Simulation summary

dissociation of adsorbed Al(C2H5)2Cl into adsorbed Al(C2H5)Cl and C2H5 on the Al-terminated Al3Ta(110) surface / harmonic transition-state theory on RPBE//rev-vdW-DF2 (remark: no saddle was found on the path) / log₁₀ of the surface reaction probability per collision from the gas phase at 300 °C -1.2
precursor complex in the gas-phase ligand metathesis of WBr5 with SiH2I2 giving WBr4I and SiH2BrI, spin-1/2 state / ωB97X-D3(BJ) / ΔS(298 K, 1 bar) relative to separated reactants -174.8 J/(mol K) / net charge of the first reactant fragment from Hirshfeld population analysis -0.18 e / summed atomic spin populations Σρ_spin of the reactant 1 fragment 1.00
reaction ScI3* + SiH3* → ScI2* + SiH3I* on Sc/Si-terminated ScSi(010) (axes c < a < b) / r2SCAN+rVV10//rev-vdW-DF2 (remark: this method puts whole depositions too far uphill; a pose with a barely broken bond is lower) / ΔE_r (each adsorbed species calculated separately) 1.59 eV
a-In-Ga-O (cation ratio In:Ga = 1:2), O atom (bonded to 3 Ga; 3.23 Å from the defect) at interstitial H (charge +1; as a hydroxyl; nearest metals Ga at 2.6 Å, Ga at 2.6 Å, Ga at 2.7 Å, Ga at 3.1 Å and In at 3.3 Å) / LAK on r2SCAN geometries (remark: such values missed their lab check; a learned potential made the glass; includes a lasting rearrangement of the glass) / C_Q (e²qQ/h) of ¹⁷O 4.98 MHz
Al(CH3)2Cl(a) → Al(CH3)2(a) + Cl(a) on Al-terminated Al3Ti(110) predosed to a coverage of 8.6 Br atoms/nm², periodic surface cell of 1.4 square nanometres / rev-vdW-DF2 (remark: this method missed its lab check on clean surfaces' barriers; the surface itself rearranges; the layer rearranges into a lower form than its reference; the layer has a lower arrangement that the search missed; counts from the reactant's rearranged layer; the top may be too high, as its layer is in a higher form than the reactant's; may include a further rebuilding of the surface) / activation energy from the adsorbed reactant 1.38 eV
antipolar Pbca HfO2 (001) slab in vacuum (6 cation layers), Miller indices based on a 10.0 × 5.2 × 5.0 Å unit cell, unpassivated, 2 Y_Hf + 1 V_O per 52 Å² cell, Y in the surface cation layer / r2SCAN+rVV10 (remark: this method missed its lab check; includes a rearrangement of a face with the dopants in the middle) / yttrium segregation energy with respect to the slab center (negative values favor segregation) -0.706 eV per Y
one additional F atom incorporated in an amorphous TaC matrix, not ZPE-corrected, mean across cells / r2SCAN (remark: not checked against measurements; a site's energy may be too low, if the glass itself settled; a most stable site has a host atom moved to another place, and a lower one may have been missed; an unconverged hop may be higher; leaves out a cell with no converged saddle; for H in metallic glasses such barriers are mostly above the measured ones; a learned potential made the glass) / activation energy of the diffusion coefficient 3.30 eV
c-indium oxide, tin replacing indium paired with interstitial oxygen, charge 0, spin 1/2, on the In site with 6 O at a mean 2.19 Å, about C1 symmetry, nucleus: In with 6 O at 2.12 to 2.28 Å, 2.53 Å from the atom with the most spin / r2SCAN on HSE06 geometries (remark: this charge is never the stable one) / indium-115 quadrupole coupling constant eQV_zz/h 157 MHz / Voronoi spin population of the atom 0.003 electrons